In3Se in I4/mmm by DFT-LDA (remark: doubtful: it includes the strain energy of another functional's geometry) => formation energy from the elements -0.1 eV/atom